Calculated properties

| Crystal | Symmetry | Functional | Remark | DOS within ~0.2 eV of E$_F$ [states/eV per atom] |
|---|---|---|---|---|
| LaO$_2$ | P4$_2$/mnm, #136 | PBEsol+D3(BJ) | doubtful: a missing or small moment may come from starting with too little spin, or none | 0.312 |
| HfTiZr4Si4 | P4/m | r²SCAN | doubtful | 0.819 |